Calculated properties

## In-Ga-O in the amorphous phase (In:Ga at. ratio 2:1), O atom (neighbours Ga at 1.87 Å (which has 4 O), Ga at 1.88 Å (4 O), In at 2.15 Å (5 O); 1.97 Å from the defect) at an O vacancy (charge 0; the missing O was bonded to 3 In and 1 Ga; nearest metals In at 1.7 Å, In at 2.0 Å, Ga at 2.2 Å, In at 2.7 Å and Ga at 3.3 Å)
r2SCAN ΔSCF results
remark: not checked against measurements; a learned potential made the glass; includes a lasting rearrangement of the glass
O 1s core-level shift (CLS) from the mean O binding energy in the pristine film: 0.87 eV

## wurtzite ZnO (P63mc), Cu on Zn's site next to Sn on Zn's site, charge +1, atom: O with 1 Sn at 1.98 Å and 3 Zn at 2.05 to 2.10 Å, 2.0 Å from the defect
PBEsol ΔSCF on r2SCAN geometries results
remark: such values missed their lab check
O 1s XPS chemical shift relative to the defect-free host: 1.08 eV

## In-Ga-O in the amorphous phase (In:Ga at. ratio 1:1), O atom (neighbours Ga at 1.84 Å (which has 4 O), Ga at 1.88 Å (4 O), In at 2.08 Å (5 O); 3.06 Å from the defect) at interstitial H (charge -1; as H on metal; nearest metals In at 1.7 Å, In at 2.0 Å, Ga at 3.2 Å, Ga at 3.5 Å and In at 3.5 Å)
HSE06 ΔSCF on r2SCAN geometries results
remark: not checked against measurements; a learned potential made the glass; usually not the lowest form at this charge; includes a lasting rearrangement of the glass; without the cell's charged background, about 0.2 eV higher per unit of positive charge
O 1s core-level shift (CLS) from the mean O binding energy in the pristine film: 0.59 eV

## amorphous SiO$_{2}$ capacitor with TiN(001) electrodes and 1.7 excess O atoms per nm², O atom (bonded to 1 Si at 1.60 Å and 1 Ti at 1.88 Å with an angle of 142°; 1.9 Å into the amorphous SiO2 from the electrode's outer plane) in a stack
r2SCAN ΔSCF results
remark: atoms' shifts narrowly missed their lab check; one small model of the interface; the shift's zero is unsure by a few tenths of an eV
O 1s peak shift toward higher binding energy from the average position in a-SiO$_{2}$ at 3 to 5.5 Å from the metal surface: -2.22 eV

## amorphous Ga2O3, O atom (of a hydroxyl; neighbours Ga at 1.84 Å (which has 4 O), Ga at 1.94 Å (3 O); H at 1.044 Å; 1.04 Å from the defect) at interstitial H (charge -1; as a hydroxyl; nearest metals Ga at 2.5 Å, Ga at 2.6 Å, Ga at 2.6 Å, Ga at 2.7 Å and Ga at 3.0 Å)
HSE06 ΔSCF on r2SCAN geometries results
remark: a learned potential made the glass; metals trap two of the electrons, and in HSE06 such forms are almost never as stable as charge +1; without the cell's charged background, about 0.2 eV higher per unit of positive charge
O 1s core-level shift (CLS) from the mean O binding energy in the pristine film: 0.31 eV

## amorphous indium gallium zinc oxide with an atomic ratio of In:Ga:Zn = 3:1:1, O atom (neighbours In at 2.07 Å (which has 4 O), In at 2.14 Å (6 O), In at 2.17 Å (6 O); 1.89 Å from the defect) at an O vacancy holding one H (charge +1; as H on metal; the missing O was bonded to 3 In; nearest metals In at 2.1 Å, In at 2.1 Å, In at 2.1 Å, Ga at 3.5 Å and In at 3.8 Å)
LAK ΔSCF on r2SCAN geometries results
remark: not checked against measurements; a learned potential made the glass; without the cell's charged background, about 0.2 eV higher per unit of positive charge
O 1s core-level shift (CLS) from the mean O binding energy in the pristine film: -0.16 eV

## amorphous indium gallium zinc oxide with an atomic ratio of In:Ga:Zn = 2:2:1, O atom (neighbours Ga at 1.91 Å (which has 5 O), Ga at 1.91 Å (5 O), In at 2.08 Å (5 O); 2.5 Å from the defect) at interstitial H (charge -1; as H on metal; nearest metals Ga at 1.6 Å, In at 1.9 Å, Ga at 2.7 Å, Zn at 3.1 Å and Ga at 3.2 Å)
LAK ΔSCF on r2SCAN geometries results
remark: not checked against measurements; a learned potential made the glass; usually not the lowest form at this charge; without the cell's charged background, about 0.2 eV higher per unit of positive charge
O 1s core-level shift (CLS) from the mean O binding energy in the pristine film: -0.63 eV

## a-HfO$_{2}$ on monolayer WS$_{2}$, O atom (bonded to 1 H at 0.96 Å and 3 Hf at 2.17 to 2.61 Å; 1.4 Å into the amorphous HfO2 from the interface) in a stack
r2SCAN ΔSCF on HSE06+D3(BJ) geometries results
remark: atoms' shifts narrowly missed their lab check; one small model of the interface
O 1s core-level shift with respect to the mean binding energy in the a-HfO$_{2}$ interior: 1.22 eV

## HfSiO4 (I41/amd), Al on Si's site, charge -1, atom: O with 1 Al at 1.72 Å and 2 Hf at 2.03 to 2.18 Å, 1.7 Å from the defect
HSE06 ΔSCF on r2SCAN geometries results
remark: such values missed their lab check
O 1s XPS chemical shift relative to the defect-free host: -1.25 eV

## amorphous InGaZnO$_{4}$, O atom (of a hydroxyl; neighbours Ga at 2.09 Å (which has 5 O), In at 2.11 Å (5 O), Zn at 2.23 Å (5 O); H at 0.991 Å; 0.99 Å from the defect) at interstitial H (charge +1; as a hydroxyl; nearest metals In at 2.5 Å, Ga at 2.6 Å, Ga at 2.7 Å, Zn at 2.7 Å and In at 3.0 Å)
LAK ΔSCF on r2SCAN geometries results
remark: a learned potential made the glass; without the cell's charged background, about 0.2 eV higher per unit of positive charge
O 1s core-level shift (CLS) from the mean O binding energy in the pristine film: 1.69 eV

## amorphous In-Ga-Zn oxide (In:Ga:Zn = 2:3:1), O atom (of a hydroxyl; neighbours Ga at 2.01 Å (which has 5 O), Zn at 2.05 Å (5 O), Ga at 2.14 Å (5 O); H at 1.000 Å; 1.0 Å from the defect) at interstitial H (charge -1; as a hydroxyl; nearest metals Zn at 2.5 Å, Ga at 2.5 Å, Ga at 2.6 Å, Ga at 2.8 Å and Ga at 3.2 Å)
HSE06 ΔSCF on r2SCAN geometries results
remark: a learned potential made the glass; metals trap two of the electrons, and in HSE06 such forms are almost never as stable as charge +1; without the cell's charged background, about 0.2 eV higher per unit of positive charge
O 1s core-level shift (CLS) from the mean O binding energy in the pristine film: 1.26 eV

## α-quartz SiO2 (P3221), P on Si's site next to interstitial O, charge +1, atom: O with 1 O at 1.47 Å and 1 P at 1.58 Å, part of the defect
PBEsol ΔSCF on r2SCAN geometries results
remark: such values missed their lab check; less sure, as charge may have moved towards the hole
O 1s XPS chemical shift relative to the defect-free host: 3.09 eV

## In-Zn-O in the amorphous phase (In:Zn at. ratio 2:1), O atom (of those within 4 Å) whose 1s level changes most at an O vacancy (charge 0)
LAK ΔSCF on r2SCAN geometries results
remark: not checked against measurements; a learned potential made the glass; some sites may ionize in a larger cell
ΔE$_{B}$(O 1s) relative to the O average in the defect-free film (mean of 5 sites): -0.08 eV
lowest O 1s core-level shift among 5 sites, relative to the mean O 1s binding energy of the defect-free film: -0.33 eV
maximum ΔE$_{B}$(O 1s) over 5 sites, referenced to the mean for O in the defect-free film: 0.42 eV
intersite spread in the chemical shift of the O 1s photoelectron binding energy (1σ, 5 sites): 0.29 eV

## amorphous In-Ga-Zn oxide (In:Ga:Zn = 10:1:1), O atom (neighbours Ga at 1.90 Å (which has 4 O), In at 2.09 Å (5 O), In at 2.29 Å (6 O), In at 2.29 Å (4 O); 2.69 Å from the defect) at an O vacancy (charge 0; the missing O was bonded to 3 In; nearest metals In at 2.0 Å, In at 2.1 Å, In at 2.3 Å, In at 2.9 Å and Zn at 3.2 Å)
r2SCAN ΔSCF results
remark: not checked against measurements; a learned potential made the glass; it may ionize in a larger cell
O 1s core-level shift (CLS) from the mean O binding energy in the pristine film: 0.55 eV

## orthorhombic HfO2(100) on amorphous Al2O3, O atom (bonded to 1 Al at 1.75 Å and 2 Hf at 2.10 to 2.13 Å; at the interface) in a stack
r2SCAN ΔSCF on HSE06 geometries results
remark: atoms' shifts narrowly missed their lab check; one small model of the interface
O 1s photoelectron peak shift in binding energy, zeroed at the mean line within the orthorhombic HfO$_{2}$ film: -0.06 eV

## amorphous Ga-Zn oxide (Ga:Zn = 5:1), O atom (neighbours Ga at 1.85 Å (which has 4 O), Ga at 1.96 Å (4 O), Zn at 2.01 Å (4 O), Ga at 2.25 Å (5 O); 3.12 Å from the defect) at an O vacancy (charge +2; the missing O was bonded to 1 Ga and 2 Zn; nearest metals Ga at 2.3 Å, Zn at 2.9 Å, Ga at 2.9 Å, Zn at 2.9 Å and Ga at 3.3 Å)
r2SCAN ΔSCF results
remark: not checked against measurements; a learned potential made the glass; without the cell's charged background, about 0.2 eV higher per unit of positive charge
O 1s core-level shift (CLS) from the mean O binding energy in the pristine film: 0.77 eV

## anatase TiO$_{2}$, H–Y complex (H$_{i}$–Y$_{Ti}$), charge 0, atom: O with 1 H at 0.97 Å, 2 Ti at 2.15 to 2.16 Å and 1 Y at 2.29 Å, 1.0 Å from the defect
r2SCAN ΔSCF results
remark: such values missed their lab check
O 1s XPS chemical shift relative to the defect-free host: 1.47 eV
O 1s BE shift due to initial-state effects, relative to the perfect lattice: 0.39 eV
screening contribution to the O 1s binding-energy shift with respect to the pristine crystal: 1.08 eV

## amorphous La2O3 on amorphous HfO2, O atom (bonded to 3 La at 2.30 to 2.35 Å; 6.3 Å into the amorphous La2O3 from the interface) in a stack
r2SCAN ΔSCF on HSE06 geometries results
remark: atoms' shifts narrowly missed their lab check; one small model of the interface
O 1s core-level shift with respect to the mean binding energy in the a-La$_{2}$O$_{3}$ interior: -0.22 eV

## orthorhombic Hf$_{0.5}$Zr$_{0.5}$O$_{2}$ MIM structure (W(001) electrodes, O excess of 6.0 atoms/nm²), O atom (bonded to 1 W at 2.02 Å and 2 Hf at 2.11 to 2.32 Å; 1.7 Å into the orthorhombic Hf0.5Zr0.5O2 from the electrode's outer plane that the polarization points away from) in a stack
LAK ΔSCF on r2SCAN geometries results
remark: atoms' shifts narrowly missed their lab check; one small model of the interface; the stack has a lower, rebuilt form; the shift's zero is unsure by a few tenths of an eV
O 1s BE shift (vs. mean line in orthorhombic Hf$_{0.5}$Zr$_{0.5}$O$_{2}$, 3–5.5 Å from the metal): -0.68 eV

## hydroxyl-covered hexagonal La$_{2}$O$_{3}$(0001) bearing 10.0 OH groups per square nanometer, surface O atom (bonded to H and 2 La, and to Mo of the adsorbate; donating an H bond to O; 0.3 Å below the adsorbate-free surface's top heavy atom) beside the adsorbed product of the step O-H* + MoO2Cl2 → O-MoO2Cl* + HCl, 0.83 nm⁻² coverage
HSE06 ΔSCF on r2SCAN+rVV10 geometries results
remark: its lab check passed, but had no case like this; one of several forms of this termination; the surface is metastable, as it has a lower form; the substrate's O line converged slowly; the product may have lower forms; a little less sure, as it converged slowly
O 1s binding energy shift relative to the substrate peak: 3.32 eV

## amorphous indium gallium zinc oxide with an atomic ratio of In:Ga:Zn = 2:1:3, O atom (of those within 4 Å) whose 1s level changes most at interstitial H (charge -1)
HSE06 ΔSCF on r2SCAN geometries results
remark: not checked against measurements; a learned potential made the glass; without the cell's charged background, about 0.2 eV higher per unit of positive charge; some sites aren't minima in HSE06; some sites include a lasting rearrangement of the glass; most sites probably have a lower form
ΔE$_{B}$(O 1s) relative to the O average in the defect-free film (mean of 8 sites): -0.18 eV
lowest O 1s core-level shift among 8 sites, relative to the mean O 1s binding energy of the defect-free film: -0.56 eV
maximum ΔE$_{B}$(O 1s) over 8 sites, referenced to the mean for O in the defect-free film: 0.37 eV

## a-Al$_{2}$O$_{3}$-coated a-InGaZnO$_{4}$, O atom (bonded to 3 Al at 1.75 to 2.02 Å; 2.8 Å from the defect's centre; 3.1 Å into the amorphous Al2O3 from the interface) at an O vacancy (charge 0; 2.0 Å into the amorphous Al2O3 from the interface) in a stack
r2SCAN ΔSCF on HSE06 geometries results
remark: atoms' shifts narrowly missed their lab check; one small model of the interface; includes a wider rearrangement of the stack; the band offset between the layers probably has the wrong sign; not converged with the cell's size
ΔBE(O 1s) vs. the interior mean of defect-free amorphous InGaZnO$_{4}$: 0.58 eV

## amorphous In-Ga-Zn oxide (In:Ga:Zn = 2:1:2), O atom (neighbours In at 2.07 Å (which has 5 O), Zn at 2.08 Å (4 O), In at 2.17 Å (5 O); 2.79 Å from the defect) at an O vacancy holding one H (charge +1; as H on metal; the missing O was bonded to 3 In and 1 Ga; nearest metals Ga at 1.9 Å, In at 2.2 Å, In at 2.4 Å, In at 2.5 Å and Ga at 3.4 Å)
HSE06 ΔSCF on r2SCAN geometries results
remark: not checked against measurements; a learned potential made the glass; without the cell's charged background, about 0.2 eV higher per unit of positive charge
O 1s core-level shift (CLS) from the mean O binding energy in the pristine film: -0.49 eV

## a-HfO$_{2}$ on monolayer MoS$_{2}$, O atom (bonded to 1 O at 1.46 Å and 3 Hf at 2.21 to 2.38 Å; 1.5 Å from the defect's centre; 2.7 Å into the amorphous HfO2 from the interface) at an O dangling bond (backed by two Hf) (charge +1; 1.8 Å into the amorphous HfO2 from the interface) in a stack
r2SCAN ΔSCF on HSE06+D3(BJ) geometries results
remark: atoms' shifts narrowly missed their lab check; one small model of the interface
ΔE$_{B}$(O 1s) relative to the same atom in the defect-free system: 2.54 eV